compound, symmetry, system, functional, result
Zn3PdRh2, "P4/mmm, No. 123", -, DFT-PBEsol, E_form -0.46 eV atom⁻¹
CrBaSeO6, "C2, No. 5", "neutral barium self-interstitial, 27-atom cell", DFT (r2SCAN), calculated maximum bandgap in the neighbourhood of the Fermi energy 1.036 eV; calculated highest occupied to lowest unoccupied eigenvalue gap 0.000 eV
LaYAgCu, -, "(110) film, about 8 Å thick, with Au for the outermost Ag", MS1, vacuum work function 2.96 eV
cobalt monoboride, "Pnma, No. 62", "(110) surface, 3.9 Å film", PET-OMat-S (machine-learned potential), surface energy γ 2.51 J m⁻²
Ga7AlSb8, Pmm2, "neutral Ga vacancy (site 1 of 5), 32-atom cell", hybrid DFT (HSE06), calculated maximum bandgap in the neighbourhood of the Fermi energy 0.618 eV; calculated highest occupied to lowest unoccupied eigenvalue gap 0.000 eV
ZrHfO4, I41/a, -, DFT (r2SCAN), elastic constant C44 24.51 GPa; Poisson's ratio (Voigt–Reuss–Hill average) 0.344
Al2ZnBa2, "C2/m, No. 12", "gold substitutional on zinc, 1 in 7", DFT (r2SCAN), ΔE_sub -0.98 eV
Ru2CeGe2, "I4/mmm, No. 139", "neutral cerium vacancy defect, 25-atom cell", AM05, N(E) within ~0.4 eV of E_F 1.665 states/eV per atom; spin polarization around the Fermi energy 31.35 %; total magnetization of the cell 1.909 μ_B; largest single-site spin moment (m_max) 0.427 μ_B